non-crystalline In–Ga–Zn oxide with [In]:[Ga]:[Zn] = 3:1:1, In atom (bonded to 5 O and 1 H; to 5 O without the defect; 2.26 Å from the defect) at interstitial H (charge -1; as H on metal; nearest metals Zn at 1.6 Å, In at 2.3 Å, In at 2.6 Å, Zn at 3.7 Å and Ga at 3.7 Å) by LAK on r2SCAN geometries (remark: such values missed their lab check, which had only other elements; a learned potential made the glass; usually not the lowest form at this charge; includes a lasting rearrangement of the glass) => indium-115 quadrupolar coupling C_Q -300 MHz
a-InZnO (In:Zn = 2:1), In atom (bonded to 4 O; 2.57 Å from the defect) at interstitial H (charge +1; as a hydroxyl; nearest metals In at 2.6 Å, In at 2.6 Å, In at 2.6 Å, In at 2.7 Å and Zn at 2.8 Å) by LAK on r2SCAN geometries (remark: such values missed their lab check, which had only other elements; a learned potential made the glass; includes a lasting rearrangement of the glass; the sign means little, as η is near 1) => indium-115 quadrupolar coupling C_Q -393 MHz
amorphous In2O3, In atom (bonded to 6 O at 2.05 to 2.38 Å), defect-free, quenched sample 6 by r2SCAN (remark: such values missed their lab check, which had only other elements; a learned potential made the glass) => indium-115 quadrupolar coupling C_Q -252 MHz, EFG asymmetry parameter η 0.89
amorphous In-Zn oxide (In:Zn = 5:1), In atom (bonded to 6 O at 2.06 to 2.33 Å), defect-free, quenched sample 6 by r2SCAN (remark: such values missed their lab check, which had only other elements; a learned potential made the glass) => indium-115 quadrupolar coupling C_Q 278 MHz, EFG asymmetry parameter η 0.28
non-crystalline In–Ga–Zn oxide with [In]:[Ga]:[Zn] = 2:3:1, In atom (bonded to 5 O; 3.08 Å from the defect) at an O vacancy holding one H (charge -1; as H on metal; the missing O was bonded to 2 In and 2 Ga; nearest metals Ga at 1.8 Å, In at 2.4 Å, Ga at 2.5 Å, In at 3.1 Å and In at 3.3 Å) by r2SCAN (remark: such values missed their lab check, which had only other elements; a learned potential made the glass; it may ionize in a larger cell; metals trap two of the electrons, and in HSE06 such forms are almost never as stable as charge +1) => indium-115 quadrupolar coupling C_Q 329 MHz, EFG asymmetry parameter η 0.08
a-InGaO (In:Ga = 1:1), In atom (bonded to 6 O; to 5 O without the defect; 3.83 Å from the defect) at an O vacancy (charge +2; the missing O was bonded to 3 In; nearest metals In at 2.7 Å, In at 2.7 Å, Ga at 2.8 Å, In at 2.9 Å and In at 3.2 Å) by r2SCAN (remark: such values missed their lab check, which had only other elements; a learned potential made the glass) => indium-115 quadrupolar coupling C_Q 201 MHz, EFG asymmetry parameter η 0.39
amorphous In-Ga oxide (In:Ga = 2:1), In atom (bonded to 5 O; 3.83 Å from the defect) at an O vacancy (charge +2; the missing O was bonded to 2 In and 1 Ga; nearest metals Ga at 2.1 Å, In at 2.3 Å, In at 2.4 Å, In at 3.4 Å and In at 3.6 Å) by r2SCAN (remark: such values missed their lab check, which had only other elements; a learned potential made the glass) => indium-115 quadrupolar coupling C_Q -183 MHz, EFG asymmetry parameter η 0.81
a-InGaO (In:Ga = 3:1), In atom (bonded to 6 O; 3.65 Å from the defect) at an O vacancy (charge 0; the missing O was bonded to 3 In and 1 Ga; nearest metals Ga at 1.6 Å, In at 2.0 Å, In at 2.3 Å, In at 2.7 Å and Ga at 3.4 Å) by r2SCAN (remark: such values missed their lab check, which had only other elements; a learned potential made the glass; it may ionize in a larger cell) => indium-115 quadrupolar coupling C_Q -179 MHz, EFG asymmetry parameter η 0.82